Simulation summary

anti-CdCl2-type caesium oxide(11-20) surface in R-3m, No. 166, 10.3 Å film by PET-MAD-S 1.6+D3(BJ) (machine-learned potential) -> surface energy 0.34 J/m²